DFT results

| Formula | Case | Method | Conduction band minimum below the vacuum level [eV] |
|---|---|---|---|
| cubic double perovskite Ba₂HoTaO₆ | (1 1 0) slab, 5.9 Å film | HSE06 hybrid DFT | 2.48 |